First-principles data

compound	space group	functional	density [g/cc]	energy above the convex hull of competing phases [meV/atom]	cohesive energy E$_c$ [eV atom⁻¹]	N(E$_F$) [per eV per atom]
Cu7 O32 Ru1 V8	C2/m, monoclinic	r2SCAN	4.77	97	5.05	0.10